First-principles data

Task: estimate the revTPSS result for Ca2Ta8C9 (No. 166).
Answer: heat of formation -0.56 eV per atom

Q: What does r²SCAN give for ScInF4 (Cmcm)?
A: The heat of formation is -3.44 eV per atom.